Calculated properties

compound & space group & system & theory & result & observed \\
\hline
orthorhombic Mo2SiS & Imm2, no. 44 & spin-paired calculation & DFT (PBE) & heat of formation -0.33 eV per atom & - \\
tetragonal NaOs2P2 & I4/mmm, no. 139 & compare: mixture & DFT-LDA & DFT-LDA atomic volume 15.10 Å^3/atom; LDA-calculated formation enthalpy ΔHf at 0 K -0.373 eV per atom & - \\
orthorhombic ZnMn2OF4 & Imm2, no. 44 & - & r²SCAN+U & maximum altermagnetic spin splitting 0.13 eV; average altermagnetic spin splitting 0.027 eV; energy gain of the most stable altermagnetic configuration over the lowest non-altermagnetic one 5.1 meV per magnetic atom & - \\
orthorhombic La2Au3Sb & Pmm2, no. 25 & - & DFT (r2SCAN) & total magnetic moment per atom 0.00 μ_B/atom & - \\
cubic GdRh2 & Fd-3m, no. 227 & - & DFT (r2SCAN) & maximum magnetic moment on an individual atom 7.13 Bohr magnetons; μ_0M_s 1.54 T; absolute DOS spin polarization at EF 5 %; energy by which FM order is favored over the best competing order 17 meV per magnetic atom & saturation moment per atom = 2.27 μB (cubic Laves) \\
orthorhombic CsBiScF7 & Cmcm, no. 63 & - & hybrid DFT (HSE06) & cell volume per atom 17.4 Å^3/atom & - \\
triclinic Na3BiCdO5 & P-1, no. 2 & compare: mixture & DFT (PBEsol) & V0 (PBEsol) 13.01 Å^3/atom; E_form at the PBEsol level -1.371 eV per atom & - \\
tetragonal BaMgGe & P4/nmm, no. 129 & - & DFT (r2SCAN) & heat of formation -0.64 eV per atom & - \\
tetragonal RbAg5Te3 & P4/mmm, no. 123 & - & hybrid DFT (HSE06) & computed bandgap 0.00 eV & - \\
Ba3PbHf2O9 & P-3c1 & no spin & r²SCANh & cell volume per atom 14.8 Å^3/atom & - \\
rhombohedral Fe7TiO12 & R-3m, no. 166 & - & r²SCAN+U & cell volume per atom 10.8 Å^3/atom & - \\
monoclinic ZnSn2Cl6 & P21/c, no. 14 & - & r²SCAN+rVV10 & heat of formation -1.26 eV per atom & - \\
Ag2NiCl6 & C2/m & - & DFT (r2SCAN) & computed bandgap 0.00 eV & - \\
FeO(OH)·2H2O & P21 & - & r²SCAN+rVV10 & crystal density 2.22 g/cc; ΔE vs. competing phases 73 meV per atom; cohesion energy 3.96 eV per atom & - \\
cubic Ti3In & Fm-3m, no. 225 & - & DFT (r2SCAN) & total magnetic moment per atom 0.62 μ_B/atom & - \\
monoclinic NiMnO(SO4) & C2/m, no. 12 & - & DFT (r2SCAN) & total magnetic moment per atom 0.38 μ_B/atom & - \\
orthorhombic TlCaHfF7 & Cmcm, no. 63 & - & hybrid DFT (HSE06) & computed lowest direct bandgap 6.77 eV & - \\
hexagonal LiVO2 & P63mc, no. 186 & - & DFT (r2SCAN) & crystal density 4.23 g/cc; ΔE vs. competing phases 77 meV per atom; cohesion energy 5.49 eV per atom & LiVO2 (R-3m): density = 4.4 g/cm³ \\
orthorhombic CsMn4AsTe3 & Cmcm, no. 63 & - & r²SCAN+rVV10 & cell volume per atom 33.0 Å^3/atom & - \\
cubic K2PdBr6 & - & - & r²SCAN+rVV10 & computed lowest direct bandgap 0.52 eV & - \\
Sr2Be3O5 & P-6 & no spin & DFT (r2SCAN) & heat of formation -2.96 eV per atom & - \\
orthorhombic LiFe2F6 & Cmmm, no. 65 & - & r²SCAN+U & total magnetic moment per atom 0.44 μ_B/atom & - \\
CaNbN2 & R-3m & - & the RPA on formation and cohesion (on PBEsol's orbitals) & compound formation energy from RPA total energies -1.19 eV per atom & - \\
BiBeCl5 & C2/c & - & PET-MAD, harmonic, on a structure that the potential relaxed and DFT didn't & wavenumber of the lowest-lying q = 0 optical phonon computed with an ML potential (negative for an unstable mode) 19 cm⁻¹; highest zone-centre mode wavenumber from an ML force field neglecting LO/TO splitting 613 cm⁻¹; lowest phonon frequency at cell-doubling wavevectors from a machine-learning potential (negative if imaginary) 11 cm⁻¹; most negative phonon frequency (MLIP, 0 if no imaginary modes) 0 cm⁻¹; highest phonon frequency from a machine-learned interatomic potential 647 cm⁻¹; ⟨ωph⟩ (ML potential) 202 cm⁻¹ & - \\
orthorhombic Li3PO2F4 & Ama2, no. 40 & - & hybrid DFT (HSE06) & heat of formation -2.76 eV per atom & - \\
orthorhombic PbLu2O4 & Cmcm, no. 63 & - & DFT (r2SCAN) & computed lowest direct bandgap 2.86 eV & - \\
tetragonal SrRu2C2 & I4/mmm, no. 139 & - & DFT (PBE) & cell volume per atom 15.5 Å^3/atom & - \\
trigonal SrCoTeO6 & P312, no. 149 & - & r²SCAN+U & heat of formation -1.71 eV per atom & - \\
rhombohedral Na4ClF5 & R-3m, no. 166 & - & r²SCAN+rVV10 & cell volume per atom 13.4 Å^3/atom & - \\
tetragonal EuFe2Si2 & I4/mmm, no. 139 & - & DFT (r2SCAN) & shear modulus 60.2 GPa; Young modulus 150 GPa & - \\
monoclinic Ag5Ni2Sb2O10 & C2/m, no. 12 & - & DFT (r2SCAN) & maximum magnetic moment on an individual atom 1.64 Bohr magnetons; μ_0M_s 0.00 T; energy by which FM order is favored over the best competing order -2 meV per magnetic atom & - \\
cubic K2EuIO6 & Fm-3m, no. 225 & - & DFT (PBEsol) & Hubbard-I promotion energy of an f electron into empty conduction states 7.3 eV & - \\